Crystal & Case & Theory & Remark & Frequency of the soft mode polarized along a [cm^-1] & Polar soft-mode frequency ωSM along b [cm^-1] & Soft-mode frequency along the c axis [cm^-1] & Soft-mode dielectric strength normalised to the sum over all polar phonons (E ∥ a) & Soft-mode fraction of the ionic dielectric constant along b & Δε_soft/ε_ion along c \\
\hline
perovskite compound GdScO3 & (001) film at +1% biaxial strain, space group P21/m, pseudocubic axes a ≤ b & LDA & the same calculation in r2SCAN+rVV10 missed its lab check; r2SCAN+rVV10 missed a lab check of how strain shifts anatase's soft mode & 172 & 134 & 172 & 0.30 & 0.55 & 0.25 \\
rock-salt-structured MgO with Mg-site Be substitution (4 in 16 f.u.) & one quasi-random cell, (001) film at -2% biaxial strain, space group P1, pseudocubic axes a ≤ b & PBEsol & the same calculation in r2SCAN+rVV10 missed its lab check; r2SCAN+rVV10 missed a lab check of how strain shifts anatase's soft mode & 390 & 390 & 246 & 0.13 & 0.12 & 0.10 \\
rutile TiO2 with 2 Al_Ti and 1 V_O per 8-f.u. cell & lowest arrangement found, (100) film at +1% biaxial strain, space group P1, the ideal rutile cell's axes & PBEsol & the same calculation in r2SCAN+rVV10 missed its lab check; r2SCAN+rVV10 missed a lab check of how strain shifts anatase's soft mode; undoped rutile TiO2 comes out much too soft & 263 & 262 & 124 & 0.22 & 0.15 & 0.64 \\
anatase-type TiO2 with Sn occupying 7 of the Ti sites in 8 formula units & one quasi-random cell, stress-free, space group P-42m, the ideal anatase cell's axes a ≤ b & PBEsol & the same calculation in r2SCAN+rVV10 missed its lab check & 241 & 241 & 429 & 0.27 & 0.27 & 0.87 \\
perovskite CaZrO3 & stress-free, space group Pnma, pseudocubic axes a ≤ b ≤ c & r2SCAN+rVV10 & this method missed its lab check & 95 & 184 & 184 & 0.57 & 0.16 & 0.16 \\
rutile TiO2/SiO2 (100) superlattice & 5 and 1 cation planes in turn, stress-free, space group P2/m, the ideal rutile cell's axes & PBEsol & the same calculation in r2SCAN+rVV10 missed its lab check; undoped rutile TiO2 comes out much too soft & 148 & 148 & 83 & 0.30 & 0.22 & 0.19 \\
TiO2:Sr,H (rutile, 1 Sr_Ti + 2 H_i in 16 f.u.) & lowest arrangement found, stress-free, space group P1, the ideal rutile cell's axes a ≤ b & LDA & the same calculation in r2SCAN+rVV10 missed its lab check; the rutile cell can't hold a distortion that may lower it; undoped rutile TiO2 comes out much too soft & 157 & 109 & 90 & 0.20 & 0.12 & 0.12 \\
anatase TiO2 with 1 Ga for Ti and 1 Cl for O in 16 formula units & lowest arrangement found, stress-free, space group P1, the ideal anatase cell's axes a ≤ b & LDA & the same calculation in r2SCAN+rVV10 missed its lab check; the cell is polar, so this may be a frozen ferroelectric's response & 258 & 244 & 330 & 0.40 & 0.45 & 0.20 \\